crystal & space group & case & method & result \\
\hline
Al8P7As & Amm2 & Ga substituting for Al (site 6 of 6), 1 in 16 & r2SCAN & energy of substitution 0.47 eV \\
BaB$_{2}$GeO$_{6}$ & #148 & - & PBEsol & theoretical largest E$_{g}$ near the Fermi energy 4.253 eV; theoretical ε(lowest unoccupied) − ε(highest occupied) 4.253 eV \\